Computed values

formula	space group	method	states at the Fermi level [per eV per atom]
TiCo2Zn	Fm-3m	r2SCAN meta-GGA	0.44